Computed values

Hf₃GeO₈ (space group Cmmm, #65) | PBE | ΔEf -2.74 eV per atom